Calculated properties

SevenNet-l3i5 (machine-learned potential) predicts that fcc Ir (001) (slab thickness = 21.1 Å) has a surface energy per unit area of 2.71 J/m².
r2SCAN+rVV10 gives the (111) surface plane of ruthenium phosphide Ru<sub>2</sub>P (Fm-3m) (slab thickness = 9.5 Å) (remark: doubtful: it includes the strain energy of another functional's geometry) a surface energy per unit area of 2.22 J/m².